LaPd4Zn in Cmmm, -4.5% (100) biaxial strain / SCAN / mean density of states in a window of roughly ±0.2 eV centred on EF: 0.340 states/eV per atom
Ca2Co3Pt in R-3m / DFT (r2SCAN) / volume: 16.5 Å^3/atom